Calculated properties

## CdZn3O4 in P3m1
r²SCAN+SOC results
remark: The undoped crystal's own electrons and holes change the coefficient by 10 μV/K or more up to 10¹⁸ per cm³ at 600 K and up to 10¹⁹ at 900 K, and the second set's often at heavier doping and lower temperature too. Those values, of which some even have their sign reversed, hang on the gap, and on giving electrons and holes the same relaxation time. r2SCAN usually makes a gap too narrow. HSE06 gives these bands a gap of 1.70 eV
undoped electrical conductivity over relaxation time along the a axis at 300 K: 3.8e-05 ×10¹⁸ per Ω m s
ratio of c-axis electrical conductivity to relaxation time at 300 K without doping: 3.7e-05 ×10¹⁸ per Ω m s

## Ba3SnP3 in P2_1/c
HSE06+SOC results
σ/τ (undoped, 600 K): 1.3e-05 ×10¹⁸ per Ω m s

## Bi4Te3Se3 in R3m
r²SCAN+SOC results
remark: The undoped crystal's own electrons and holes change the coefficient by 10 μV/K or more up to 10¹⁹ per cm³ at 300 K, up to 10²⁰ at 600 K and up to 10²⁰ at 900 K, and the second set's often at heavier doping and lower temperature too. Those values hang on the gap, and on giving electrons and holes the same relaxation time. r2SCAN usually makes a gap too narrow. HSE06 gives these bands a gap of 0.17 eV
σ/τ (undoped, 300 K): 0.17 ×10¹⁸ per Ω m s

## Bi2Ge3Te6 in R-3m
HSE06+SOC results
ratio of c-axis electrical conductivity to relaxation time at 300 K without doping: 0.0079 ×10¹⁸ per Ω m s
ratio of c-axis electrical conductivity to relaxation time at 600 K without doping: 0.33 ×10¹⁸ per Ω m s
ratio of c-axis electrical conductivity to relaxation time at 900 K without doping: 1.2 ×10¹⁸ per Ω m s

## CuCoPtS4 in Imma
HSE06+SOC results
σ/τ (undoped, 600 K): 0.00012 ×10¹⁸ per Ω m s
σ/τ (undoped, 900 K): 0.010 ×10¹⁸ per Ω m s

## K3BP2 in C2/c
r²SCAN+SOC results
σ/τ (undoped, 900 K): 3.6e-05 ×10¹⁸ per Ω m s

## LaAgTiO4 in P4/nmm
r²SCAN+SOC results
σ/τ (undoped, 900 K): 7.4e-05 ×10¹⁸ per Ω m s

## NaCuZrS3 in Cmcm
HSE06+SOC results
σ/τ (undoped, 600 K): 1.3e-05 ×10¹⁸ per Ω m s

## LaScS3 in Pnma
r²SCAN+SOC results
σ/τ (undoped, 900 K): 2e-05 ×10¹⁸ per Ω m s

## AlAsS3 in C2/m
HSE06+SOC results
undoped electrical conductivity over relaxation time along the best-conducting direction at 900 K: 0.00028 ×10¹⁸ per Ω m s
σ_2/τ (undoped, 900 K): 2.2e-05 ×10¹⁸ per Ω m s
relaxation-time-normalized conductivity at 900 K (undoped, third-highest principal value): 9.5e-06 ×10¹⁸ per Ω m s

## Ce(SO4)2·4H2O in Fddd
r²SCAN+SOC results
remark: The undoped crystal's own electrons and holes change the coefficient by 10 μV/K or more up to 10¹⁸ per cm³ at 900 K, and the second set's often at heavier doping and lower temperature too. Those values hang on the gap, and on giving electrons and holes the same relaxation time. r2SCAN usually makes a gap too narrow. HSE06 gives these bands a gap of 2.56 eV; The holes are so heavy that they may hop rather than move in bands, which the calculation assumes
undoped electrical conductivity over relaxation time along the a axis at 600 K: 2.4e-05 ×10¹⁸ per Ω m s
intrinsic electrical conductivity in the b direction divided by the relaxation time at 600 K: 1.5e-05 ×10¹⁸ per Ω m s
intrinsic electrical conductivity in the b direction divided by the relaxation time at 900 K: 0.0012 ×10¹⁸ per Ω m s

## CaAl2Si2-type BaCd2As2
HSE06+SOC results
σ/τ (undoped, 600 K): 0.00055 ×10¹⁸ per Ω m s
σ/τ (undoped, 900 K): 0.021 ×10¹⁸ per Ω m s

## α-ZnP2 in P4_32_12
r²SCAN+SOC results
ratio of c-axis electrical conductivity to relaxation time at 900 K without doping: 0.00058 ×10¹⁸ per Ω m s

## SrCa3Si2 in Pmc2_1
r²SCAN+SOC results
remark: The undoped crystal's own electrons and holes change the coefficient by 10 μV/K or more up to 10¹⁸ per cm³ at 600 K and up to 10¹⁹ at 900 K, and the second set's often at heavier doping and lower temperature too. Those values, of which some even have their sign reversed, hang on the gap, and on giving electrons and holes the same relaxation time. r2SCAN usually makes a gap too narrow. HSE06 gives these bands a gap of 0.81 eV
σ/τ (undoped, 300 K): 7.9e-06 ×10¹⁸ per Ω m s

## Ag3InAl2Se6 in I-4
r²SCAN+SOC results
remark: The undoped crystal's own electrons and holes change the coefficient by 10 μV/K or more up to 10¹⁸ per cm³ at 900 K, and the second set's often at heavier doping and lower temperature too. Those values hang on the gap, and on giving electrons and holes the same relaxation time. r2SCAN usually makes a gap too narrow. HSE06 gives these bands a gap of 1.75 eV
σ/τ (undoped, 600 K): 3.3e-05 ×10¹⁸ per Ω m s

## TlCuHfSe3 in Cmcm
r²SCAN+SOC results
remark: The undoped crystal's own electrons and holes change the coefficient by 10 μV/K or more up to 10¹⁸ per cm³ at 600 K and up to 10¹⁹ at 900 K, and the second set's often at heavier doping and lower temperature too. Those values hang on the gap, and on giving electrons and holes the same relaxation time. r2SCAN usually makes a gap too narrow. HSE06 gives these bands a gap of 1.19 eV
σ/τ (undoped, 300 K): 6e-06 ×10¹⁸ per Ω m s

## příbramite (CuSbSe2) in Pnma
r²SCAN+SOC results
remark: The undoped crystal's own electrons and holes change the coefficient by 10 μV/K or more up to 10¹⁸ per cm³ at 600 K and up to 10²⁰ at 900 K, and the second set's often at heavier doping and lower temperature too. Those values, of which some even have their sign reversed, hang on the gap, and on giving electrons and holes the same relaxation time. r2SCAN usually makes a gap too narrow
σ/τ (undoped, 300 K): 8.9e-06 ×10¹⁸ per Ω m s

## Bi2Sn3Te2S4 in R-3m
HSE06+SOC results
ratio of c-axis electrical conductivity to relaxation time at 300 K without doping: 0.13 ×10¹⁸ per Ω m s
ratio of c-axis electrical conductivity to relaxation time at 600 K without doping: 0.80 ×10¹⁸ per Ω m s
ratio of c-axis electrical conductivity to relaxation time at 900 K without doping: 1.6 ×10¹⁸ per Ω m s

## Ag2CdSnS4 in Pm
HSE06+SOC results
undoped electrical conductivity over relaxation time along the best-conducting direction at 300 K: 0.00057 ×10¹⁸ per Ω m s
undoped electrical conductivity over relaxation time along the best-conducting direction at 600 K: 0.092 ×10¹⁸ per Ω m s
undoped electrical conductivity over relaxation time along the best-conducting direction at 900 K: 0.65 ×10¹⁸ per Ω m s
σ_2/τ (undoped, 300 K): 0.00033 ×10¹⁸ per Ω m s
σ_2/τ (undoped, 600 K): 0.055 ×10¹⁸ per Ω m s
σ_2/τ (undoped, 900 K): 0.36 ×10¹⁸ per Ω m s

## Tl2ZrS3 in P21/m
HSE06+SOC results
σ/τ (undoped, 600 K): 2.1e-05 ×10¹⁸ per Ω m s

## Ag2GeO3 in P2_12_12_1
HSE06+SOC results
undoped electrical conductivity over relaxation time along the a axis at 600 K: 2.8e-05 ×10¹⁸ per Ω m s
intrinsic electrical conductivity in the b direction divided by the relaxation time at 600 K: 2e-05 ×10¹⁸ per Ω m s
ratio of c-axis electrical conductivity to relaxation time at 600 K without doping: 3.1e-05 ×10¹⁸ per Ω m s

## In2S3 in Cmc2_1
r²SCAN+SOC results
undoped electrical conductivity over relaxation time along the a axis at 900 K: 0.00024 ×10¹⁸ per Ω m s
intrinsic electrical conductivity in the b direction divided by the relaxation time at 900 K: 0.00025 ×10¹⁸ per Ω m s
ratio of c-axis electrical conductivity to relaxation time at 900 K without doping: 0.00021 ×10¹⁸ per Ω m s

## HfSiSe in P4/nmm
HSE06+SOC results
ratio of c-axis electrical conductivity to relaxation time at 300 K without doping: 35 ×10¹⁸ per Ω m s

## tetragonal PdO
HSE06+SOC results
σ/τ (undoped, 600 K): 0.0014 ×10¹⁸ per Ω m s
σ/τ (undoped, 900 K): 0.041 ×10¹⁸ per Ω m s